| Crystal | Space group | System | Theory | Remark | Result |
|---|---|---|---|---|---|
| BaAu2Sn | P63/mmc | Pb substituting for Sn, 1 in 8 | r2SCAN+SOC | - | DOS near E_F (about ±0.4 eV) 0.468 states/eV per atom |
| Zr4Ag | I4/mmm | Au substituting for Ag, 1 in 5 | r2SCAN meta-GGA | - | DOS near E_F (about ±0.4 eV) 0.954 states/eV per atom |
| Au13In3 | No. 187 | cadmium incorporated on the indium sublattice (Cd_In) (site 1 of 2), 1-in-6 replacement | r2SCAN meta-GGA | - | DOS near E_F (about ±0.4 eV) 0.276 states/eV per atom |
| MgCu4Bi | No. 216 | - | optB88-vdW | doubtful | DOS near E_F (about ±0.4 eV) 0.339 states/eV per atom |
| CuAl2Se4 | P-42m | neutral Al vacancy, 28-atom cell | AM05 | doubtful: the average over energy may be far from the value at the Fermi level itself, and can even change the other way | DOS near E_F (about ±0.4 eV) 0.436 states/eV per atom |
| La2Pd3AgP4 | No. 115 | arsenic incorporated on the phosphorus sublattice (As_P) (site 3 of 3), doped with 12.5% arsenic | HISS | - | DOS near E_F (about ±0.4 eV) 0.233 states/eV per atom |
| monoclinic barium iridate | No. 12 | - | MVS | - | DOS near E_F (about ±0.4 eV) 0.371 states/eV per atom; spin polarisation of the electronic states near the Fermi level -38.98 %; maximum local spin moment 0.699 μ_B |
| PdTl2F5 | P4/mmm | - | vdW-DF | - | DOS near E_F (about ±0.4 eV) 0.122 states/eV per atom |
| Sr2Ga3 | No. 63 | neutral hydrogen at an interstitial site (H_i), 50 atoms per supercell | r2SCAN+SOC | - | DOS near E_F (about ±0.4 eV) 0.536 states/eV per atom |
| Nb2Rh9Zn | No. 123 | titanium incorporated on the niobium sublattice (Ti_Nb), doped with 25% titanium | DFT-LDA | - | DOS near E_F (about ±0.4 eV) 0.891 states/eV per atom |
| In4SSe2Te3 | Cm | Bi substituting for Te (site 1 of 3), 1 in 9 | DFT-LDA | - | DOS near E_F (about ±0.4 eV) 0.320 states/eV per atom |
| Ir2ZnGa | No. 123 | neutral zinc on the gallium site (Zn_Ga), 32 atoms per supercell | r2SCAN+SOC | - | DOS near E_F (about ±0.4 eV) 0.346 states/eV per atom |
| Ba3In2Ge4 | C2/m | - | optB88-vdW | - | DOS near E_F (about ±0.4 eV) 0.237 states/eV per atom |
| Hf3NbN4 | R-3m | - | DFT-LDA | doubtful | DOS near E_F (about ±0.4 eV) 0.338 states/eV per atom |
| MgAg5Zn | P4/mmm | neutral Zn-on-Ag antisite (11-fold site), 28-atom cell | DFT (PBEsol) | - | DOS near E_F (about ±0.4 eV) 0.307 states/eV per atom |
| LaNiSb2 | No. 129 | neutral interstitial antimony (Sb_i), 32 atoms per supercell | DFT (PBEsol) | - | DOS near E_F (about ±0.4 eV) 0.538 states/eV per atom |
| MgNi2Cu3 | No. 12 | - | r2SCAN meta-GGA | - | DOS near E_F (about ±0.4 eV) 0.600 states/eV per atom |
| Cu3P | P63cm | As substituting for P, 1 in 6 | HISS | - | DOS near E_F (about ±0.4 eV) 0.060 states/eV per atom |
| TiCu2Al | Fm-3m | Nb substituting for Cu, 1 in 16 | r2SCAN meta-GGA | - | DOS near E_F (about ±0.4 eV) 0.451 states/eV per atom |
| HfZr4Se7Te3 | No. 156 | bromine incorporated on the selenium sublattice (Br_Se) (site 7 of 7), 1-in-21 replacement | rVV10 | - | DOS near E_F (about ±0.4 eV) 0.324 states/eV per atom |
| Sr2CuNi3Sb4 | No. 115 | neutral nickel-site vacancy (V_Ni) (5-fold site), 30 atoms per supercell | HSE06 hybrid DFT | - | DOS near E_F (about ±0.4 eV) 0.368 states/eV per atom |
| 2H-niobium disulfide | No. 194 | calcium incorporated on the niobium sublattice (Ca_Nb), 1-in-8 replacement | DFT-LDA | - | DOS near E_F (about ±0.4 eV) 0.606 states/eV per atom |
| Y2Pd4CuGa3 | No. 115 | neutral copper on the gallium site (Cu_Ga) (5-fold site), 40 atoms per supercell | mBEEF | - | DOS near E_F (about ±0.4 eV) 0.474 states/eV per atom |
| K2AuBr4 | No. 123 | neutral potassium-site vacancy (V_K), 28 atoms per supercell | OFR2 | - | DOS near E_F (about ±0.4 eV) 0.323 states/eV per atom |
| Ti2Zr2MoC5 | No. 160 | neutral zirconium on the titanium site (Zr_Ti) (site 2 of 2), 40 atoms per supercell | HSEsol | - | DOS near E_F (about ±0.4 eV) 0.171 states/eV per atom |
| Hf3Cu4Si2 | No. 189 | neutral copper-site vacancy (V_Cu) (9-fold site), 27 atoms per supercell | r2SCAN meta-GGA | - | DOS near E_F (about ±0.4 eV) 0.346 states/eV per atom |
| MgTiPd | No. 129 | - | r2SCAN meta-GGA | doubtful | DOS near E_F (about ±0.4 eV) 0.496 states/eV per atom |
| TiSn2PtSe8 | P1 | neutral Sn-on-Se antisite (site 3 of 8), 24-atom cell | rVV10 | - | DOS near E_F (about ±0.4 eV) 0.310 states/eV per atom |
| Sr6Mg2N | Fm-3m | neutral Sr interstitial, 36-atom cell | OFR2 | - | DOS near E_F (about ±0.4 eV) 0.913 states/eV per atom |
| Co2ZrSi2 | No. 139 | germanium incorporated on the cobalt sublattice (Ge_Co), 1-in-10 replacement | DFT (PBEsol) | - | DOS near E_F (about ±0.4 eV) 0.582 states/eV per atom |
| CrPd14Te | No. 123 | neutral tellurium on the palladium site (Te_Pd) (site 3 of 5), 32 atoms per supercell | HSE06 hybrid DFT | - | DOS near E_F (about ±0.4 eV) 0.648 states/eV per atom; spin polarisation of the electronic states near the Fermi level 3.55 %; maximum local spin moment 3.666 μ_B |
| CaLaFe2O6 | No. 31 | yttrium incorporated on the lanthanum sublattice (Y_La), 1-in-4 replacement | r2SCAN+rVV10 | - | DOS near E_F (about ±0.4 eV) 0.218 states/eV per atom; spin polarisation of the electronic states near the Fermi level 5.78 %; total magnetic moment per cell 35.24 μ_B; maximum local spin moment 3.669 μ_B |